First-principles data

Compound  Symmetry  System  Functional  Result
Cu4Ni  -  (110)-oriented film, ~8 Å thick ({210} of the parent cubic lattice), outermost Cu replaced by Co  DFT-r2SCAN  density of states within about 0.2 eV of the Fermi level 0.662 states/eV per atom; spin polarisation near the Fermi level -44.97 %; largest spin moment on one atom 2.103 μB
YCaO4  Cm  (010) surface, 5.6 Å thin film  DFT-r2SCAN  density of states within about 0.2 eV of the Fermi level 0.683 states/eV per atom
AgNiSrGe  P4/nmm  (100) surface, 7.9 Å thin film  DFT-PBEsol  density of states within about 0.2 eV of the Fermi level 0.510 states/eV per atom
TiMoN  P4/nmm  -  DFT-r2SCAN  density of states within about 0.2 eV of the Fermi level 0.563 states/eV per atom